First-principles data

DD-r2SCAN gives interstitial Zn in diamond cubic Si (Fd-3m) (net spin 1 μB at charge +1 and 0 μB at charge 0) (remark: such values missed their lab check) an emission bandwidth at 0 K for electron capture by a center of charge +1 of 0.04 eV and an emission FWHM at 0 K for hole capture in charge state 0 of 0.05 eV.
HSE06 predicts that an interstitial zinc atom (Znᵢ) in zinc-blende SiGe (an ordered alloy, net spin 0 μB at charge +2 and 1 μB at charge +1) (remark: such values missed their lab check) has an emission bandwidth at 0 K for electron capture by a center of charge +2 of 0.04 eV and an emission FWHM at 0 K for hole capture in charge state +1 of 0.04 eV.
DD-r2SCAN gives a chromium substitutional on silicon (Cr_Si) in 4H-SiC (on the quasi-cubic site of Si, net spin 2 μB at charge 0 and 3 μB at charge -1) (remark: such values missed their lab check) an emission bandwidth at 0 K for electron capture by a center of charge 0 of 0.42 eV and an emission FWHM at 0 K for hole capture in charge state -1 of 0.41 eV.
HISS gives a silver substitutional on silicon (Ag_Si) in beta-Si₃N₄ (net spin 1 μB at charge -2 and 0 μB at charge -3) (remark: such values missed their lab check) an emission bandwidth at 0 K for electron capture by a center of charge -2 of 0.53 eV and an emission FWHM at 0 K for hole capture in charge state -3 of 0.53 eV.
HISS gives the carbon–hydrogen complex (C_O–Hᵢ) in monoclinic HfO₂ (P2₁/c) (on the O site with 3 Hf neighbours at a mean 2.08 Å, net spin 1 μB at charge +2 and 0 μB at charge +1) (remark: it has rearranged away from the named sites; one charge is never the lowest (negative U); such values missed their lab check) an emission bandwidth at 0 K for electron capture by a center of charge +2 of 0.56 eV.
HISS predicts that P on Ga's site in zinc-blende GaAs (F-43m) (net spin 0 μB at charge +2 and 1 μB at charge +1) (remark: such values missed their lab check) has an emission bandwidth at 0 K for electron capture by a center of charge +2 of 0.15 eV and an emission FWHM at 0 K for hole capture in charge state +1 of 0.16 eV.
DD-r2SCAN gives substitutional gold (Au_Ge) in Ge-I (net spin 0 μB at charge +1 and 1 μB at charge 0) (remark: the spin is unsure; depends on the cell's size; such values missed their lab check) an emission FWHM at 0 K for hole capture in charge state 0 of 0.03 eV.
DD-r2SCAN predicts that an interstitial nickel atom (Niᵢ) in wurtzite GaN (P6₃mc) (net spin 1 μB at charge +1 and 0 μB at charge 0) (remark: such values missed their lab check) has an emission FWHM at 0 K for hole capture in charge state 0 of 0.35 eV.